Computed values

We ran HSE06 hybrid DFT on an O vacancy with added F near the interface of amorphous La2O3 on amorphous SiO2 (0.3 Å into the amorphous SiO2 from interface 1) (remark: one site in one model; includes a wider rearrangement of the stack; its depth differs with its charge; not checked against measurements) and found that its fluorine binding energy with respect to interstitial F 4.8 Å into amorphous SiO2 (positive = bound), Fermi level at the conduction-band minimum of amorphous La2O3 is 0.91 eV.